* Hf5Se4 (No. 87): HSE12 theoretical band gap E_g 0.00 eV